Calculated properties

La<sub>2</sub>YO<sub>3</sub> [P-3m1, trigonal], neutral Y vacancy, 24-atom supercell; r2SCAN meta-GGA; mean outward displacement of first-shell atoms from the defect site: 0.252 Å; maximum host-atom displacement Δr<sub>max</sub>: 0.255 Å
TaSn<sub>2</sub> [P6<sub>4</sub>22, hexagonal], (0001) surface plane, t<sub>film</sub> = 9.8 Å; r2SCAN-L; vacuum work function: 4.23 eV
Sr2Ag4SnGe3 [P-4m2]; optPBE-vdW; DOS within ~0.4 eV of E<sub>F</sub>: 0.425 states/eV per atom
HfTa<sub>4</sub>Nb<sub>5</sub> [P4/mmm, tetragonal], (101) surface plane, t<sub>film</sub> = 9.7 Å; r2SCAN+D3(BJ)-ATM+SOC; DOS within ~0.2 eV of E<sub>F</sub>: 1.123 states/eV per atom
praseodymium aluminum silicide PrAl2Si2 [P-3m1]; PBEsol+SOC; total magnetic moment per atom: 0.46 μB/atom
ordered CoGa<sub>0.75</sub>Al<sub>0.25</sub> [P4/mmm, tetragonal], (110) surface plane, t<sub>film</sub> = 4.0 Å; PBEsol+SOC; vacuum work function: 4.78 eV
LaPtAl [Pnma, orthorhombic]; MS-PBEl; computed band gap E<sub>g</sub>: 0.00 eV
Ti<sub>5</sub>NbC<sub>3</sub> [C2/m, monoclinic]; r2SCAN meta-GGA; unit cell dimension a: 9.532 Å; b-axis length: 7.103 Å; cell parameter along the c axis: 7.824 Å
Mo<sub>2</sub>PtSe<sub>6</sub> [C2/m, monoclinic]; rev-vdW-DF2; cell volume per atom: 21.6 Å³ per atom
MgGa2SnN4 [Pm], As substituting for N (next to 3 Ga and 1 Mg), 1 in 16; r2SCANh; computed largest energy gap near the Fermi level: 1.595 eV; computed highest occupied to lowest unoccupied eigenvalue gap: 1.595 eV
TiCo4Ni4 [I4/mmm]; SOGGA; total magnetic moment per atom: 0.75 μB/atom
Zr4InN3 [P63/mmc], O substituting for N (site 2 of 2), 1 in 18; TM; DOS within ~0.4 eV of E<sub>F</sub>: 0.323 states/eV per atom